{"formula": "infinite-layer CaCoO2", "sg": "P4/mmm, No. 123", "xc": "vdW-DF-cx", "density of states within about 0.2 eV of the Fermi level [states/eV per atom]": 0.774, "mean Fermi velocity [10⁵ m/s]": 2.727, "spin polarisation near the Fermi level [%]": -74.24, "largest spin moment on one atom [μB]": 1.599}
{"formula": "Sn2PbSi5", "sg": "Cmm2, No. 35", "case": "(001) plane strained biaxially by -2%", "xc": "r2SCAN", "volume [Å³ per atom]": 25}
{"formula": "HfCd2", "sg": "P63/mmc", "xc": "optB88-vdW", "density of states within about 0.4 eV of the Fermi level [states/eV per atom]": 0.997}
{"formula": "AgCuAl", "sg": "P3m1, No. 156", "xc": "PBE", "density of states within about 0.2 eV of the Fermi level [states/eV per atom]": 0.305, "mean Fermi velocity [10⁵ m/s]": 9.402}
{"formula": "GeS", "case": "sheet", "xc": "PBEsol", "lattice constant a [Å]": 3.752, "mean distance to the nearest neighbour [Å]": 2.379, "height between the outermost atoms [Å]": 2.407}
{"formula": "CrTaO4", "sg": "I41md, No. 109", "xc": "LDA+U", "magnetic moment [μB per atom]": 0.5}
{"formula": "Mg15V11InPb2", "sg": "Cm, No. 8", "xc": "PBE", "formation energy [eV per atom]": 0.3}
{"formula": "GaAl2B3N6", "sg": "P3m1", "case": "+1.5% shear strain between [11-20] and [1-100]", "xc": "mBJ", "hole mass (harmonic mean over directions) [m_e]": 0.812}